Simulation summary

compound & symmetry & functional & extinction ratio of the wire-grid polariser at a wavelength of 248 nm [dB] & wire grid polarizer transmission (248 nm) [%] \\
\hline
Mn$_{5}$SiB$_{2}$ & I4/mcm & Meep, on r2SCAN & 30.4 & 45 \\
RbGdW2O8 & C2/c & Meep, on r2SCAN+U with the gap of HSE06 & 0.6 & 99 \\
LiSc5In3 & P63/mcm & Meep, on r2SCAN & 28.1 & 44 \\
Hf$_{2}$NbC$_{3}$ & P$\bar{3}$m1 & Meep, on r2SCAN & 36.2 & 45 \\
CoPt$_{2}$ & I4$_{1}$/amd & Meep, on r2SCAN & 20.2 & 45 \\
K2NiF4-type Sr$_{2}$VO$_{4}$ & - & Meep, on r2SCAN & 13.3 & 58 \\
RbMoO(PO$_{4}$)Cl & P4/nmm & Meep, on r2SCAN+U with the gap of HSE06 & 4.7 & 78 \\
KPd3Tl2 & P6/mmm & Meep, on r2SCAN & 14.6 & 39 \\